N12 gives cubic Hf2Co6B(111) surface in Fm-3m (17.2-Å-thick slab) (remark: doubtful: it includes the strain energy of another functional's geometry) a γ_surf of 2.81 J/m^2.